Computed values

1. MoMnNi6 in #187: r2SCAN meta-GGA ΔE_f -0.08 eV/atom
2. TiSe3 in Cmcm: DFT-LDA (remark: doubtful: it includes the strain energy of another functional's geometry) ΔE_f -0.86 eV/atom
3. Ga4N2PAs in #156, P3m1 site ordering, fraction of unlike pairs = 10%: GAM (remark: doubtful: it includes the strain energy of another functional's geometry) ΔE_f 0.01 eV/atom
4. ZnPtBi2O8 in #10: r2SCAN meta-GGA (remark: doubtful: it includes the strain energy of another functional's geometry) ΔE_f -0.95 eV/atom